MgPdRuGe2 (I-4m2) by PBEsol+SOC → electronic density of states near the Fermi level (within about 0.2 eV) 0.451 states/eV per atom
orthorhombic RhAuCu4 (Pmmm), (001) in-plane biaxial strain of -1.5% by optPBE-vdW → electronic density of states near the Fermi level (within about 0.2 eV) 0.678 states/eV per atom
tetragonal V2Fe3Al (P4/mmm) by DFT-PBEsol → electronic density of states near the Fermi level (within about 0.2 eV) 0.851 states/eV per atom, DOS spin polarization near EF 51.23 %, highest spin magnetic moment among all atomic sites 0.835 μB, magnetocrystalline anisotropy energy (positive for an easy axis) -0.003 meV per atom, magnetocrystalline anisotropy energy per unit volume (positive values favor an easy axis) -0.037 MJ/m³, orbital magnetic moment of the most magnetic element 0.003 μB
AuAgIn2 (P3m1), at 2 GPa by TPSS → electronic density of states near the Fermi level (within about 0.2 eV) 0.340 states/eV per atom